Compound	Symmetry	Functional	Result
TaLi2CsSe4	Ama2	r2SCAN+rVV10	V_zz(Cs) -3.59 ×10²¹ V/m²; EFG asymmetry parameter η at the Cs site 1; Cs quadrupolar coupling magnitude 0.297 MHz; highest pure quadrupole resonance frequency of cesium 0.057 MHz; V_zz(Ta) -7.37 ×10²¹ V/m²; EFG asymmetry parameter η at the Ta site 0.61
VTaSr2O6	I4/m	r2SCAN+U	V_zz(Sr) -2.54 ×10²¹ V/m²; EFG asymmetry parameter η at the Sr site 0.00; Sr quadrupolar coupling magnitude 18.7 MHz; highest pure quadrupole resonance frequency of strontium 3.12 MHz; V_zz(Ta) -4.18 ×10²¹ V/m²; EFG asymmetry parameter η at the Ta site 0.00
PaSrBr6	C2/c	r2SCAN+rVV10	V_zz(Sr) 2.28 ×10²¹ V/m²; EFG asymmetry parameter η at the Sr site 0.40; Sr quadrupolar coupling magnitude 16.8 MHz; highest pure quadrupole resonance frequency of strontium 2.76 MHz
GaCuP2Cl4	Ccce	r2SCAN+rVV10	V_zz(Cu) 8.04 ×10²¹ V/m²; EFG asymmetry parameter η at the Cu site 0.15; Cu quadrupolar coupling magnitude 42.8 MHz; highest pure quadrupole resonance frequency of copper 21.5 MHz; V_zz(Ga) -4.38 ×10²¹ V/m²; EFG asymmetry parameter η at the Ga site 0.94
OsMgAcO6	P312	DFT (r2SCAN)	V_zz(Mg) 0.23 ×10²¹ V/m²; EFG asymmetry parameter η at the Mg site 0.00; Mg quadrupolar coupling magnitude 1.13 MHz; highest pure quadrupole resonance frequency of magnesium 0.339 MHz; V_zz(Ac) -9.04 ×10²¹ V/m²; EFG asymmetry parameter η at the Ac site 0.00
EuK4P2S8	Ibam	r2SCAN+rVV10	V_zz(Eu) 3.90 ×10²¹ V/m²; EFG asymmetry parameter η at the Eu site 0.56; Eu quadrupolar coupling magnitude 85.3 MHz; highest pure quadrupole resonance frequency of europium 24.3 MHz; V_zz(P) 1.29 ×10²¹ V/m²; EFG asymmetry parameter η at the P site 0.40
GaPtCu2	P4/mmm	DFT (r2SCAN)	V_zz(Cu) -4.07 ×10²¹ V/m²; EFG asymmetry parameter η at the Cu site 0.95; Cu quadrupolar coupling magnitude 21.6 MHz; highest pure quadrupole resonance frequency of copper 12.4 MHz; V_zz(Ga) 4.18 ×10²¹ V/m²; EFG asymmetry parameter η at the Ga site 0.00
PtTa2Se4S2	C2/m	r2SCAN+rVV10	V_zz(Ta) 11.6 ×10²¹ V/m²; EFG asymmetry parameter η at the Ta site 0.90; Ta quadrupolar coupling magnitude 888 MHz; highest pure quadrupole resonance frequency of tantalum 174 MHz; V_zz(S) 6.77 ×10²¹ V/m²; EFG asymmetry parameter η at the S site 0.24
Ga4Pd4Mg3	Immm	DFT (r2SCAN)	V_zz(Ga) -9.02 ×10²¹ V/m²; EFG asymmetry parameter η at the Ga site 0.25; Ga quadrupolar coupling magnitude 37.3 MHz; highest pure quadrupole resonance frequency of gallium 18.8 MHz
GaLaSi	P3m1	DFT (r2SCAN)	V_zz(La) 5.16 ×10²¹ V/m²; EFG asymmetry parameter η at the La site 0.00; La quadrupolar coupling magnitude 25.7 MHz; highest pure quadrupole resonance frequency of lanthanum 5.51 MHz; V_zz(Ga) -2.01 ×10²¹ V/m²; EFG asymmetry parameter η at the Ga site 0.00
SnRh2La	R-3m	DFT (r2SCAN)	V_zz(Sn) 17.3 ×10²¹ V/m²; EFG asymmetry parameter η at the Sn site 0.00
Al2AgBa	Cmcm	DFT (r2SCAN)	V_zz(Al) 1.57 ×10²¹ V/m²; EFG asymmetry parameter η at the Al site 0.41; Al quadrupolar coupling magnitude 5.56 MHz; highest pure quadrupole resonance frequency of aluminum 1.62 MHz